DFT results

r²SCAN+rVV10 gives C2H6Cl4STe in P21/c a C 2p PDOS per atom integrated over occupied states of 3.4, a band center ε_2p − E<sub>VBM</sub> of occupied C states of -4.78 eV, a H 1s PDOS per atom integrated over occupied states of 0.6, a band center ε_1s − E<sub>VBM</sub> of occupied H states of -4.92 eV, a Te 5s PDOS per atom integrated over occupied states of 1.9 and a band center ε_5s − E<sub>VBM</sub> of occupied Te states of -10.89 eV. r2SCAN predicts that Zr<sub>2</sub>P<sub>2</sub>O<sub>12</sub>S in No. 9 has an O 2p PDOS per atom integrated over occupied states of 4.9 and a band center ε_2p − E<sub>VBM</sub> of occupied O states of -2.85 eV. r²SCAN+rVV10 gives the cesium lanthanum zirconium selenide Cs<sub>2</sub>La<sub>2</sub>ZrSe<sub>6</sub> in No. 12 a Cs 5p PDOS per atom integrated over occupied states of 6.0, a band center ε_5p − E<sub>VBM</sub> of occupied Cs states of -7.98 eV, a La 5d PDOS per atom integrated over occupied states of 1.8, a La 4f PDOS per atom integrated over occupied states of 0.2, a band center ε_4f − E<sub>VBM</sub> of occupied La states of -0.75 eV and a Zr 4d PDOS per atom integrated over occupied states of 2.5. r2SCAN predicts that intermetallic HfNb<sub>2</sub>Cr<sub>8</sub>Al in No. 160 has an Al 3p PDOS per atom integrated over occupied states of 2.3 and an E<sub>F</sub>-referenced center of mass of the occupied Al 3p partial DOS of -3.07 eV. r2SCAN gives CsAgSe<sub>2</sub>O<sub>8</sub> in No. 12 a Cs 5p PDOS per atom integrated over occupied states of 6.0, a band center ε_5p − E<sub>VBM</sub> of occupied Cs states of -4.85 eV, an Ag 4d PDOS per atom integrated over occupied states of 9.1, a band center ε_4d − E<sub>VBM</sub> of occupied Ag states of -3.57 eV, a Se 4p PDOS per atom integrated over occupied states of 1.4 and a band center ε_4p − E<sub>VBM</sub> of occupied Se states of -5.09 eV. r2SCAN gives MgZnRhO4 in Imma a Zn 3d PDOS per atom integrated over occupied states of 9.9, an E<sub>F</sub>-referenced center of mass of the occupied Zn 3d partial DOS of -5.36 eV, a Rh 4d PDOS per atom integrated over occupied states of 7.0, an E<sub>F</sub>-referenced center of mass of the occupied Rh 4d partial DOS of -3.40 eV, an O 2p PDOS per atom integrated over occupied states of 5.1 and an E<sub>F</sub>-referenced center of mass of the occupied O 2p partial DOS of -3.84 eV. r2SCAN predicts that intermetallic Ti<sub>4</sub>Ni<sub>3</sub>Ga in No. 166 has a Ga 4p PDOS per atom integrated over occupied states of 2.8 and an E<sub>F</sub>-referenced center of mass of the occupied Ga 4p partial DOS of -3.11 eV. r2SCAN predicts that intermetallic Ca<sub>3</sub>Rh<sub>8</sub>In in No. 160 has a Rh 4d PDOS per atom integrated over occupied states of 8.4, an E<sub>F</sub>-referenced center of mass of the occupied Rh 4d partial DOS of -2.28 eV, an In 5s PDOS per atom integrated over occupied states of 1.2, an E<sub>F</sub>-referenced center of mass of the occupied In 5s partial DOS of -6.35 eV, an In 5p PDOS per atom integrated over occupied states of 2.1 and an E<sub>F</sub>-referenced center of mass of the occupied In 5p partial DOS of -3.18 eV. r2SCAN predicts that intermetallic Zn<sub>4</sub>GaAl<sub>4</sub> in No. 139 has a Zn 3d PDOS per atom integrated over occupied states of 10, an E<sub>F</sub>-referenced center of mass of the occupied Zn 3d partial DOS of -7.94 eV, a Ga 4s PDOS per atom integrated over occupied states of 1.2, an E<sub>F</sub>-referenced center of mass of the occupied Ga 4s partial DOS of -6.06 eV, a Ga 4p PDOS per atom integrated over occupied states of 2.3 and an E<sub>F</sub>-referenced center of mass of the occupied Ga 4p partial DOS of -4.69 eV. r2SCAN gives AgNaAs<sub>2</sub>O<sub>6</sub> in No. 15 an O 2p PDOS per atom integrated over occupied states of 5.0 and a band center ε_2p − E<sub>VBM</sub> of occupied O states of -3.76 eV. r²SCAN+rVV10 predicts that the rubidium samarium yttrium selenide Rb<sub>2</sub>SmYSe<sub>4</sub> in No. 10 has a Rb 4p PDOS per atom integrated over occupied states of 6.0, a band center ε_4p − E<sub>VBM</sub> of occupied Rb states of -10.44 eV, a Sm 5d PDOS per atom integrated over occupied states of 1.8, an Y 4d PDOS per atom integrated over occupied states of 1.7, a Se 4p PDOS per atom integrated over occupied states of 4.9 and a band center ε_4p − E<sub>VBM</sub> of occupied Se states of -1.47 eV. r²SCAN+U predicts that the bismuth nickel indium oxide BiNiIn<sub>2</sub>O<sub>6</sub> in No. 146 has an In 5s PDOS per atom integrated over occupied states of 0.6, an E<sub>F</sub>-referenced center of mass of the occupied In 5s partial DOS of -5.89 eV, an In 5p PDOS per atom integrated over occupied states of 0.7, an E<sub>F</sub>-referenced center of mass of the occupied In 5p partial DOS of -4.26 eV, an O 2p PDOS per atom integrated over occupied states of 5.0 and an E<sub>F</sub>-referenced center of mass of the occupied O 2p partial DOS of -3.37 eV. r²SCAN+rVV10 predicts that ScAgBaTe<sub>2</sub>Se in No. 63 has an Ag 4d PDOS per atom integrated over occupied states of 9.8, a band center ε_4d − E<sub>VBM</sub> of occupied Ag states of -4.38 eV, a Ba 5p PDOS per atom integrated over occupied states of 6.0, a band center ε_5p − E<sub>VBM</sub> of occupied Ba states of -13.44 eV, a Sc 3d PDOS per atom integrated over occupied states of 1.6 and a band center ε_3d − E<sub>VBM</sub> of occupied Sc states of -2.44 eV. r2SCAN predicts that the bismuth magnesium zirconium oxide Bi<sub>2</sub>MgZrO<sub>6</sub> in No. 146 has an O 2p PDOS per atom integrated over occupied states of 5.1 and a band center ε_2p − E<sub>VBM</sub> of occupied O states of -2.25 eV. r2SCAN gives the rhodium palladium phosphide RhPdP in No. 216 a Rh 4d PDOS per atom integrated over occupied states of 8.3, an E<sub>F</sub>-referenced center of mass of the occupied Rh 4d partial DOS of -3.39 eV, a Pd 4d PDOS per atom integrated over occupied states of 9.0, an E<sub>F</sub>-referenced center of mass of the occupied Pd 4d partial DOS of -4.43 eV, a P 3p PDOS per atom integrated over occupied states of 3.4 and an E<sub>F</sub>-referenced center of mass of the occupied P 3p partial DOS of -6.13 eV. r2SCAN predicts that intermetallic MoCrRuPt in No. 47 has a Pt 5d PDOS per atom integrated over occupied states of 8.8 and an E<sub>F</sub>-referenced center of mass of the occupied Pt 5d partial DOS of -4.31 eV. r2SCAN gives the lithium rhodium osmium oxide Li<sub>4</sub>RhOsO<sub>6</sub> in No. 5 a Rh 4d PDOS per atom integrated over occupied states of 7.3, a band center ε_4d − E<sub>VBM</sub> of occupied Rh states of -2.49 eV, an Os 5d PDOS per atom integrated over occupied states of 5.3, a band center ε_5d − E<sub>VBM</sub> of occupied Os states of -4.54 eV, an O 2p PDOS per atom integrated over occupied states of 5.0 and a band center ε_2p − E<sub>VBM</sub> of occupied O states of -4.09 eV. r²SCAN+U predicts that LiCaNiF6 in P-31c has a Ni 3d PDOS per atom integrated over occupied states of 7.6, a band center ε_3d − E<sub>VBM</sub> of occupied Ni states of -4.11 eV, a F 2p PDOS per atom integrated over occupied states of 5.7 and a band center ε_2p − E<sub>VBM</sub> of occupied F states of -1.62 eV. r2SCAN predicts that intermetallic V<sub>2</sub>Rh<sub>9</sub>Al in No. 123 has a V 3d PDOS per atom integrated over occupied states of 3.7, an E<sub>F</sub>-referenced center of mass of the occupied V 3d partial DOS of -2.34 eV, a Rh 4d PDOS per atom integrated over occupied states of 8.2, an E<sub>F</sub>-referenced center of mass of the occupied Rh 4d partial DOS of -3.00 eV, an Al 3p PDOS per atom integrated over occupied states of 2.1 and an E<sub>F</sub>-referenced center of mass of the occupied Al 3p partial DOS of -3.91 eV. r2SCAN gives the yttrium scandium sulfide YSc<sub>2</sub>S<sub>2</sub> in No. 166 an Y 4d PDOS per atom integrated over occupied states of 2.3, a Sc 3d PDOS per atom integrated over occupied states of 1.9, an E<sub>F</sub>-referenced center of mass of the occupied Sc 3d partial DOS of -1.78 eV, a S 3p PDOS per atom integrated over occupied states of 4.7 and an E<sub>F</sub>-referenced center of mass of the occupied S 3p partial DOS of -5.40 eV. r²SCAN+rVV10 gives the thallium lanthanum bromide Tl<sub>3</sub>LaBr<sub>6</sub> in No. 14 a Br 4p PDOS per atom integrated over occupied states of 5.4 and a band center ε_4p − E<sub>VBM</sub> of occupied Br states of -1.49 eV. r2SCAN predicts that intermetallic Ce<sub>2</sub>UOs<sub>3</sub> in No. 166 has a Ce 5d PDOS per atom integrated over occupied states of 2.4, an E<sub>F</sub>-referenced center of mass of the occupied Ce 5d partial DOS of -2.61 eV, a Ce 4f PDOS per atom integrated over occupied states of 1.1, an E<sub>F</sub>-referenced center of mass of the occupied Ce 4f partial DOS of -0.96 eV, a U 6d PDOS per atom integrated over occupied states of 3.4 and an E<sub>F</sub>-referenced center of mass of the occupied U 6d partial DOS of -3.25 eV. r²SCAN+U gives Cr2PaSbO8 in I-4m2 a Cr 3d PDOS per atom integrated over occupied states of 4.0, a band center ε_3d − E<sub>VBM</sub> of occupied Cr states of -4.14 eV, a Pa 6d PDOS per atom integrated over occupied states of 1.5, a band center ε_6d − E<sub>VBM</sub> of occupied Pa states of -5.36 eV, a Pa 5f PDOS per atom integrated over occupied states of 1.4 and a band center ε_5f − E<sub>VBM</sub> of occupied Pa states of -3.74 eV. r2SCAN gives intermetallic Ta<sub>5</sub>VRh<sub>2</sub> in No. 115 a Ta 5d PDOS per atom integrated over occupied states of 4.0, an E<sub>F</sub>-referenced center of mass of the occupied Ta 5d partial DOS of -2.46 eV, a V 3d PDOS per atom integrated over occupied states of 3.8, an E<sub>F</sub>-referenced center of mass of the occupied V 3d partial DOS of -1.68 eV, a Rh 4d PDOS per atom integrated over occupied states of 8.1 and an E<sub>F</sub>-referenced center of mass of the occupied Rh 4d partial DOS of -3.46 eV. r2SCAN predicts that the magnesium palladium arsenide MgPd<sub>8</sub>As<sub>2</sub> in No. 8 has a Pd 4d PDOS per atom integrated over occupied states of 9.3, an E<sub>F</sub>-referenced center of mass of the occupied Pd 4d partial DOS of -2.82 eV, an As 4s PDOS per atom integrated over occupied states of 1.6, an E<sub>F</sub>-referenced center of mass of the occupied As 4s partial DOS of -12.03 eV, an As 4p PDOS per atom integrated over occupied states of 3.4 and an E<sub>F</sub>-referenced center of mass of the occupied As 4p partial DOS of -4.92 eV. r²SCAN+rVV10 predicts that intermetallic CsK<sub>2</sub>Au<sub>3</sub>Bi<sub>2</sub> in No. 166 has a Bi 6s PDOS per atom integrated over occupied states of 1.8, a band center ε_6s − E<sub>VBM</sub> of occupied Bi states of -10.47 eV, a Bi 6p PDOS per atom integrated over occupied states of 4.1 and a band center ε_6p − E<sub>VBM</sub> of occupied Bi states of -1.70 eV. r2SCAN gives intermetallic ScHfNi in No. 62 a Sc 3d PDOS per atom integrated over occupied states of 1.8, an E<sub>F</sub>-referenced center of mass of the occupied Sc 3d partial DOS of -1.67 eV, a Hf 5d PDOS per atom integrated over occupied states of 3.3, an E<sub>F</sub>-referenced center of mass of the occupied Hf 5d partial DOS of -1.95 eV, a Ni 3d PDOS per atom integrated over occupied states of 8.8 and an E<sub>F</sub>-referenced center of mass of the occupied Ni 3d partial DOS of -2.44 eV. r²SCAN+rVV10 gives Mo<sub>2</sub>WTe<sub>2</sub>Se<sub>2</sub>S<sub>2</sub> in No. 156 a W 5d PDOS per atom integrated over occupied states of 4.8, a band center ε_5d − E<sub>VBM</sub> of occupied W states of -4.33 eV, a Mo 4d PDOS per atom integrated over occupied states of 5.4, a band center ε_4d − E<sub>VBM</sub> of occupied Mo states of -2.93 eV, a Te 5s PDOS per atom integrated over occupied states of 1.8 and a band center ε_5s − E<sub>VBM</sub> of occupied Te states of -11.50 eV. r2SCAN predicts that NaCo5S8 in C2/m has a Co 3d PDOS per atom integrated over occupied states of 7.7, a band center ε_3d − E<sub>VBM</sub> of occupied Co states of -1.97 eV, a S 3p PDOS per atom integrated over occupied states of 4.6 and a band center ε_3p − E<sub>VBM</sub> of occupied S states of -3.93 eV. r2SCAN predicts that the calcium scandium gallium oxide CaSc<sub>2</sub>GaO in No. 123 has an O 2p PDOS per atom integrated over occupied states of 5.1 and an E<sub>F</sub>-referenced center of mass of the occupied O 2p partial DOS of -6.72 eV. r2SCAN predicts that the strontium silver silicide SrAgSi in No. 187 has an Ag 4d PDOS per atom integrated over occupied states of 9.8, an E<sub>F</sub>-referenced center of mass of the occupied Ag 4d partial DOS of -5.18 eV, a Si 3p PDOS per atom integrated over occupied states of 3.7 and an E<sub>F</sub>-referenced center of mass of the occupied Si 3p partial DOS of -1.66 eV. r²SCAN+U+rVV10 gives the thallium copper manganese chloride TlCuMn<sub>2</sub>Cl<sub>8</sub> in No. 147 a Tl 6s PDOS per atom integrated over occupied states of 2.0, a band center ε_6s − E<sub>VBM</sub> of occupied Tl states of -3.03 eV, a Tl 6p PDOS per atom integrated over occupied states of 0.7, a Cu 3d PDOS per atom integrated over occupied states of 9.2, a band center ε_3d − E<sub>VBM</sub> of occupied Cu states of -3.34 eV and a Mn 3d PDOS per atom integrated over occupied states of 5.2.